freestanding (001)-oriented nonpolar Pbcn HfO$_{2}$ thin film with a thickness of 8 cation layers, Miller indices referred to a 4.9 × 5.7 × 5.2 Å cell, clean surface by r²SCAN+rVV10 (remark: not checked against measurements; the k-mesh can miss a band edge) => ionisation energy (mean of both faces) 6.84 eV, electron affinity (mean of both faces) 2.71 eV, calculated band gap (counting any surface states) 4.13 eV
gas-phase reaction InMe2I → InMeI + Me by a collision-limit estimate on PBE0-D3(BJ) (remark: not checked against measurements) => log10 of an upper bound on the high-pressure rate constant in s⁻¹ (200 °C) -9.0, log10 of an upper bound on the high-pressure rate constant in s⁻¹ (300 °C) -4.3, log10 of an upper bound on the high-pressure rate constant in s⁻¹ (400 °C) -0.9